DFT results

LAK on r2SCAN geometries run on InGaZnO₄ with an amorphous structure, O atom (neighbours Ga at 1.88 Å (which has 4 O), Zn at 1.98 Å (4 O), Zn at 2.05 Å (3 O), In at 2.42 Å (5 O); 2.87 Å from the defect) at an O vacancy (charge +1; the missing O was bonded to 1 In and 3 Zn; nearest metals Zn at 1.9 Å, Zn at 2.1 Å, In at 2.1 Å, Zn at 2.5 Å and Ga at 3.3 Å) (remark: not checked against measurements; a learned potential made the glass; it may ionize in a larger cell; this form is never the stable one in HSE06) finished: Fermi contact coupling A_iso of ¹⁷O = -138 MHz, ¹⁷O hyperfine principal value (smallest in magnitude) = -130 MHz, ¹⁷O HFC tensor principal value of intermediate magnitude = -130 MHz, ¹⁷O hyperfine principal value (largest in magnitude) = -153 MHz